Computed values

Compound & Symmetry & Functional & Remark & Energy of mixing from In8P3As2Sb3 and Al8P3As2Sb3 in the Pm structure [meV/atom] \\
\hline
AlIn7P3As2Sb3 & Pm & HSE06+D3(BJ) & doubtful: it includes the strain energy of another functional's geometry & -3.820 \\